Computed values

1. monoclinic Al7Ba2Ir2Tl in P2/m: r2SCAN meta-GGA average distance from the Tl site to its 2 nearest neighbors 2.670 angstrom